At the HSE06 level, Ru2Si3 in #139 (lattice fixed to that of Ru2Al3) (remark: doubtful: a missing or small moment may come from starting with too little spin, or none) shows a density of states within about 0.2 eV of the Fermi level of 0.643 states/eV per atom.
According to HISS, AlNi2 in #36 has a density of states within about 0.2 eV of the Fermi level of 0.305 states/eV per atom.
At the HSE06 level, Ti3Si2 in P4/mbm shows a density of states within about 0.2 eV of the Fermi level of 0.541 states/eV per atom.
At the PBEsol level, RhPdZnAl in P4mm (+1.5% uniaxial strain along [110]) shows a density of states within about 0.2 eV of the Fermi level of 0.291 states/eV per atom, a mean Fermi velocity of 6.139 10⁵ m/s, an energy relative to the unstrained cell of 2.160 meV/atom and a uniaxial stress, positive in tension of 3.390 GPa.
At the WC level, Sc2TiS4 in Cmmm shows a density of states within about 0.2 eV of the Fermi level of 0.615 states/eV per atom.
At the HSEsol level, rock-salt ZrC in #225 (-2% strain applied along the [111] axis) shows a density of states within about 0.2 eV of the Fermi level of 0.107 states/eV per atom, an energy relative to the unstrained cell of 6.921 meV/atom and a uniaxial stress, positive in tension of -8.594 GPa.
At the PBEsol level, Mn2InAl in P4/mmm shows a density of states within about 0.2 eV of the Fermi level of 0.419 states/eV per atom, a mean Fermi velocity of 4.266 10⁵ m/s, a spin polarisation near the Fermi level of -21.69 %, a shear modulus (Hill average) of 76.19 GPa, a Young's modulus (Hill average) of 191.7 GPa and an elastic constant C11 of 269.9 GPa.
At the PBEsol level, V2SiMoC4 in #156 (-0.5% equibiaxial strain in (0001)) shows a density of states within about 0.2 eV of the Fermi level of 0.522 states/eV per atom, an energy relative to the unstrained cell of 0.501 meV/atom and a mean in-plane stress, positive in tension of -1.281 GPa.